Calculated properties

orthorhombic Lu$_{2}$O$_{4}$Sr (Cmcm, orthorhombic) by r2SCAN => high-frequency dielectric constant 3.93, ionic dielectric constant ε$_{ion}$ 13.5, refr. index 1.98, refractive index anisotropy (Δn) 0.085, below-gap reflectance 0.108, α$_{e}$ 11.6 Å³ per formula unit
orthorhombic O$_{5}$V$_{2}$ (Fdd2, orthorhombic), mobile holes (h⁺) by HSE06+SOC (remark: The holes are so heavy that they may hop rather than move in bands, which the calculation assumes) => thermoelectric power (TEP) at 600 K with doping of 1e+18 per cubic centimetre 842 uV/K, thermoelectric power (TEP) at 600 K with doping of 1e+19 per cubic centimetre 644 uV/K, thermoelectric power (TEP) at 600 K with doping of 1e+20 per cubic centimetre 445 uV/K, thermoelectric power (TEP) at 600 K with doping of 1e+21 per cubic centimetre 245 uV/K
InGaO3 (R-3), holes by r²SCAN+SOC => maximum power factor divided by relaxation time at 300 K 31 ×10¹⁰ W/(m K² s), maximum power factor divided by relaxation time at 600 K 46 ×10¹⁰ W/(m K² s), maximum power factor divided by relaxation time at 900 K 50 ×10¹⁰ W/(m K² s)
K2B2Se7 (C2/c), at 300 K by r²SCAN+rVV10 => upper cut-off frequency enclosing 50% of the integrated spectral thermal conductivity κ(ω) for 100 nm grains 29 cm-1, upper cut-off frequency enclosing 90% of the integrated spectral thermal conductivity κ(ω) for 100 nm grains 100 cm-1
tetragonal BeGeSb$_{2}$ (I$\bar{4}$2d, tetragonal) by r²SCAN+rVV10 and r²SCAN (remark: signs depend on the cell's orientation) => piezoelectric constant e$_{14}$ -0.05 C/m², piezoelectric constant e$_{36}$ -0.06 C/m²
triclinic AlLiMo$_{2}$O$_{8}$ (P$\bar{1}$, triclinic), mobile holes (h⁺) by r²SCAN+SOC (remark: The holes are so heavy that they may hop rather than move in bands, which the calculation assumes) => thermoelectric power (TEP) at 300 K with doping of 1e+18 per cubic centimetre 798 uV/K, thermoelectric power (TEP) at 300 K with doping of 1e+19 per cubic centimetre 599 uV/K, thermoelectric power (TEP) at 300 K with doping of 1e+20 per cubic centimetre 401 uV/K, thermoelectric power (TEP) at 300 K with doping of 1e+21 per cubic centimetre 208 uV/K
MnSiO3 (P21/c), at 600 K by r²SCAN+U => median mean free path of heat-carrying phonons 5.5 nm, κ-weighted median phonon speed 3.1 km s⁻¹, median phonon scattering time for heat-carrying modes 2.0 ps
Sr3CoN3 (P63/m), at 600 K by r2SCAN => frequency at 50% cumulative lattice thermal conductivity 47 cm-1, frequency at 90% cumulative lattice thermal conductivity 130 cm-1